Simulation summary

DFT-HSE06 gives rhombohedral scandium boride (Sc2B) (R-3m) (using the Y2B cell parameters) (remark: without LO-TO splitting) a highest phonon wavenumber at q = 0 (without LO–TO splitting) of 427 cm-1.

DFT-r2SCAN gives tetragonal calcium magnesium sulfide (CaMgS2) (P4/mmm) an atomic volume of 20.6 Å^3/atom.

MS-B86bl predicts that ErFe2Si2 (I4/mmm) (+2% biaxial strain in the (001) plane, other dimensions held) (remark: doubtful) has a DOS within ~0.2 eV of E_F of 1.499 states/eV per atom, a spin polarization P close to the Fermi level of -58.52 % and a max. atomic spin moment m_s of 2.598 μ_B.

PET-MAD-S 1.6 (machine-learned potential) predicts that Be2CuGaS4 (I-42m) has a min. optical phonon freq. at Γ (imag. as negative) of 118.2 cm-1.

PET-OMat-S (machine-learned potential) predicts that BaPtSn2Si (I4mm) has an atomic volume of 24.9 Å^3/atom.

r2SCAN+D3(BJ) gives RbNaLi2Se2 (P4mm) an atomic volume of 24.0 Å^3/atom.

DFT-HSE06 gives cubic KTaF6 (potassium hexafluorotantalate(V)) (Fm-3m) (using the RbTaF6 cell parameters) a min. optical phonon freq. at Γ (imag. as negative) of 46.80 cm-1.

DFT-PBEsol predicts that tetragonal rubidium sodium beryllium phosphide (RbNaBe2P2) (P4mm) has a m_e* of 0.24 m₀.

DFT-r2SCAN predicts that monoclinic MgGeO3 (magnesium metagermanate) (C2/m) has a theoretical density of 4.451 g/cm³, a mean nearest-neighbour distance of 1.801 Å, a unit-cell parameter a of 12.60 Å, a lattice constant b of 3.030 Å, a lattice parameter c of 5.794 Å and an angle between the a and c axes of the conventional cell of 102.0 deg. When MgGeO3 (ilmenite, R-3) is measured, the density is 4.97 g/cm³.

r2SCAN+D3(BJ)-ATM predicts that monoclinic Na2Ge2O5 (sodium digermanate) (C2/m) has an average ε_∞ of 2.958 and a direction-averaged n(0) of 1.720.

PBEsol+SOC predicts that tetragonal zirconium molybdenum nickel germanide (ZrMoNi2Ge4) (P4mm) has a DOS within ~0.2 eV of E_F of 0.704 states/eV per atom, a max. atomic spin moment m_s of 0.070 μ_B and a maximum absolute m_orb over all atomic sites of 0.008 μ_B.

DFT-r2SCAN gives trigonal CsRbTeSe (P3m1) a formation energy from the elements of -1.08 eV atom⁻¹.